Simulation summary

SCAN predicts that hexagonal CsNaSe in P-6m2, hexagonal has a hole eff. mass (directional harmonic avg.) of 0.801 mₑ.